Calculated properties

BEEF-vdW run on trigonal PbMg₂Cl₆ (space group P3̄1m), sheared by +3.38% between the [11̄00] and [112̄0] axes finished: onset of strong absorption (10 per μm) = 4.419 eV, reflectance at 589 nm = 10.60 %, refractive index at 589 nm = 1.966, extinction coefficient at 589 nm = 0.000, refractive index at 193 nm = 1.205, extinction coefficient at 193 nm = 0.517
r2SCAN+D3(BJ) run on C26H16O2 (space group P2/c) finished: calculated smallest direct gap = 2.710 eV
WC run on pyrochlore Lu2V2O7 (space group Fd-3m), no spin (remark: doubtful: it includes the strain energy of another functional's geometry) finished: energy relative to the ferromagnetic start = 183.4 meV per V atom
GFN1-xTB (tight binding) run on trigonal GeSi₂ (space group P3̄m1), (0001) in-plane biaxial strain of -1.2% (remark: doubtful: the gap is so narrow that the bands may be crossed or inverted) finished: calculated band gap = 0.13 eV
GGA-PBEsol run on cubic Rh₂AgGe (space group Fm3̄m) finished: bulk modulus = 207 GPa
GGA-PBEsol run on CrCo2Ge (space group P4/mmm), -0.8% biaxial strain in the (110) plane finished: magnetic moment = 1.00 μB per atom
GGA-PBEsol run on Ni12AlP3 (space group P4/mmm), at 6 GPa finished: volume = 10.1 Å³ per atom
r²SCAN run on cubic Ir₅NiSe₈ (space group F4̄3m) finished: volume = 19.4 Å³ per atom
SevenNet-l3i5 (machine-learned potential) run on tetragonal TaFeNi₂ (space group P4/mmm) (remark: without LO-TO splitting) finished: highest zone-center phonon = 271 cm⁻¹
GW (G₀W₀@PBE) run on orthorhombic HfZrO₂Se₂ (space group Pmm2), under 8 GPa pressure finished: calculated smallest direct gap = 1.657 eV
PET-OMat-S+D3(BJ) (machine-learned potential) run on rhombohedral NaBe₂Zn₂P₃ (space group R3m), R3m ordered phase, 67% dissimilar pairs finished: bulk modulus = 63 GPa
RPA@PBEsol run on NiCo6Pt (space group P-6m2) (remark: doubtful: it includes the strain energy of another functional's geometry) finished: formation energy = -0.07 eV per atom
r²SCAN run on rhombohedral Sc₃AlN₄ (space group R3̄m) finished: energy relative to the P2/m order = -39.00 meV/atom
GGA-PBEsol run on HfMnRhNi (space group P-42m) finished: volume = 14.4 Å³ per atom
HSE06+D3(BJ) run on monoclinic C₅H₅I₃GaN (space group P2₁/c) finished: formation energy = -0.30 eV per atom
r²SCAN run on rhombohedral Ba₄CaTe₅ (space group R3̄m), (0001) in-plane biaxial strain of +3% finished: energy relative to the unstrained cell = 10.88 meV/atom, mean in-plane stress, positive in tension = 1.400 GPa
GFN1-xTB (tight binding) run on CSi5 (space group R32), -0.5% biaxial strain in the (0001) plane finished: volume = 17.4 Å³ per atom
HISS run on DyNbO4 (space group C2/c) finished: electron effective mass = 1.15 electron masses
GGA-PBEsol run on NiCo2HfO6 (space group R3), +1.6% biaxial strain in the (0001) plane (remark: doubtful) finished: magnetic moment = 0.20 μB per atom
HSE run on monoclinic GaNbO₄ (space group C2/m), under uniaxial strain of +1.5% in the [100] direction finished: calculated band gap = 5.22 eV
SCAN+rVV10 run on tetragonal Au₅AgSb (space group P4/mmm), (100) in-plane biaxial strain of -4.5% finished: density of states within about 0.2 eV of the Fermi level = 0.350 states/eV per atom, energy relative to the unstrained cell = 22.89 meV/atom, mean in-plane stress, positive in tension = -4.926 GPa
r²SCAN run on tetragonal V₃MoC₄ (space group I4/mmm) finished: volume = 9.3 Å³ per atom
SevenNet-l3i5+D3(BJ) (machine-learned potential) run on monoclinic SbIn₃Se₆ (space group P2₁/m) finished: shear modulus (Hill average) = 14.74 GPa, Young's modulus (Hill average) = 38.18 GPa, Poisson's ratio (Hill average) = 0.295, longitudinal speed of sound in a polycrystal = 2.920 km/s, transverse speed of sound in a polycrystal = 1.573 km/s, elastic Debye temperature = 176.0 K
r²SCAN run on pyrite-type GeN₂, under uniaxial strain of -3% in the [111] direction (remark: doubtful) finished: hole mass (harmonic mean over directions) = 0.493 m_e
r²SCAN run on rhombohedral Li₃AgF₆ (space group R3) (remark: doubtful: a missing or small moment may come from starting with too little spin, or none) finished: formation energy = -2.33 eV per atom
GLLB-SC run on orthorhombic SO₂ (space group Aea2) finished: electron effective mass = 3.13 electron masses
GGA-PBEsol run on tetragonal BaPtCdGa₂ (space group I4̄m2), at the lattice parameters of BaPtZnGa₂ finished: density of states within about 0.2 eV of the Fermi level = 0.688 states/eV per atom
PBEsol+DMFT run on orthorhombic Hf₂TiO₅ (space group Cmc2₁), under 6 GPa pressure finished: largest lasting moment of a d shell in the paramagnet = 1.859 μB, largest instantaneous moment of a d shell = 2.026 μB
GGA-PBEsol run on CoPtNi (space group P3m1) finished: lattice constant a = 2.622 Å, lattice constant c = 6.193 Å, density = 14.08 g/cm³, mean distance to the nearest neighbour = 2.484 Å, shortest distance from Ni to its first shell of neighbours = 2.415 Å, longest distance from Ni to its first shell of neighbours = 2.645 Å
r²SCAN run on CaIn2Te4 (space group I422) finished: volume = 34.6 Å³ per atom
PET-OMAD-S (machine-learned potential) run on triclinic BeAg₂SiS₄ (space group P1) finished: volume = 18.6 Å³ per atom
mBJ run on orthorhombic Ba₃SrGe₂O₈ (space group Amm2) finished: hole mass (harmonic mean over directions) = 2.105 m_e